La₂TaRh₃Ge₄ (#115) / r²SCAN / mean Bader basin volume (La): 21.0 Å³ / mean Bader basin volume (Ta): 17.2 Å³ / mean Bader basin volume (Rh): 20.6 Å³ / mean Bader basin volume (Ge): 17.9 Å³
BaPuBr₆ (#148) / r2SCAN+U / mean Bader basin volume (Ba): 29.7 Å³ / mean Bader basin volume (Pu): 19.3 Å³ / mean Bader basin volume (Br): 42.4 Å³
YbRe2O8 (P-3m1) / r2SCAN+rVV10 / mean Bader basin volume (Yb): 14.1 Å³ / mean Bader basin volume (Re): 11.4 Å³ / mean Bader basin volume (O): 16.1 Å³
BaHgNiF₆ (#163) / r2SCAN+U / mean Bader basin volume (Ba): 26.6 Å³ / mean Bader basin volume (Hg): 19.0 Å³ / mean Bader basin volume (Ni): 8.7 Å³ / mean Bader basin volume (F): 16.2 Å³
Cu₃SeI (#1) / r2SCAN+rVV10 / mean Bader basin volume (Cu): 13.2 Å³ / mean Bader basin volume (Se): 24.9 Å³ / mean Bader basin volume (I): 37.8 Å³
SrZn₃ (#62) / r²SCAN / mean Bader basin volume (Sr): 20.1 Å³ / mean Bader basin volume (Zn): 22.4 Å³
HfPd2Pt (Cmcm) / r²SCAN / mean Bader basin volume (Hf): 12.1 Å³ / mean Bader basin volume (Pd): 16.2 Å³ / mean Bader basin volume (Pt): 19.2 Å³
ScNiGe₂ (#166) / r²SCAN / mean Bader basin volume (Sc): 11.5 Å³ / mean Bader basin volume (Ni): 13.7 Å³ / mean Bader basin volume (Ge): 19.6 Å³
Sr2NiPoO6 (C2/m) / r2SCAN+U / mean Bader basin volume (Sr): 16.2 Å³ / mean Bader basin volume (Ni): 8.6 Å³ / mean Bader basin volume (Po): 11.4 Å³ / mean Bader basin volume (O): 13.3 Å³
CaIr2Al2 (P4/mbm) / r²SCAN / mean Bader basin volume (Ca): 12.3 Å³ / mean Bader basin volume (Ir): 28.1 Å³ / mean Bader basin volume (Al): 6.2 Å³
Y₃Co₂Sn₇ (#65) / r²SCAN / mean Bader basin volume (Y): 17.5 Å³ / mean Bader basin volume (Co): 16.2 Å³ / mean Bader basin volume (Sn): 27.2 Å³
Y₂NbRu₂ (#71) / r²SCAN / mean Bader basin volume (Y): 16.2 Å³ / mean Bader basin volume (Nb): 20.8 Å³ / mean Bader basin volume (Ru): 26.1 Å³
Hf₄RhAl (#97) / r²SCAN / mean Bader basin volume (Hf): 18.7 Å³ / mean Bader basin volume (Rh): 25.0 Å³ / mean Bader basin volume (Al): 17.3 Å³
Y₂NiIr₄Ga₃ (#115) / r²SCAN / mean Bader basin volume (Y): 14.9 Å³ / mean Bader basin volume (Ni): 13.1 Å³ / mean Bader basin volume (Ir): 23.0 Å³ / mean Bader basin volume (Ga): 13.0 Å³
Sr₆Zn₅In (#65) / r²SCAN / mean Bader basin volume (Sr): 22.1 Å³ / mean Bader basin volume (Zn): 36.9 Å³ / mean Bader basin volume (In): 44.4 Å³
SrCaPbCl₆ (#102) / r2SCAN+rVV10 / mean Bader basin volume (Sr): 19.0 Å³ / mean Bader basin volume (Ca): 13.3 Å³ / mean Bader basin volume (Pb): 24.5 Å³ / mean Bader basin volume (Cl): 36.7 Å³